Computed values

| Crystal | System | Theory | Remark | Result |
|---|---|---|---|---|
| hydrogen loss from adsorbed HCOOH (HCOOH* → HCOO* + H*) on the Rh(211) slab carrying 1.7 preadsorbed C5H4Me groups per nm² | surface cell area 1.78 nm² | RPBE//rev-vdW-DF2 | the layer has a lower arrangement that the search missed; any barrier to entering the layer is left out | ETS − E(gas-phase reactant) -0.04 eV |
| reaction Ru(EtCp)(dmpd)* → Ru(cyclo[C(CHCH3)CHCHCHCH])(dmpd)* + H* on Ru(0001) precovered with 7.5 CO per nm² | 1.59 nm² cell, dmpd: 2,4-dimethylpentadienyl | rev-vdW-DF2 | this method missed its lab check on clean surfaces' barriers; any barrier to entering the layer is left out | ETS − E(gas-phase reactant) -1.57 eV |
| dissociation of adsorbed MoOCl3 into adsorbed MoOCl2 and Cl on NH-precovered Mo(110) (10.7 NH per nm²) | surface cell area 1.12 nm² | r2SCAN+rVV10//rev-vdW-DF2 | the same calculation in rev-vdW-DF2 missed its lab check on clean surfaces' barriers; the layer rearranges into a higher form than its reference, and a lower one may exist | ETS − E(gas-phase reactant) -2.80 eV; ΔΔE_TS (covered − clean, each vs. gas phase) 2.78 eV |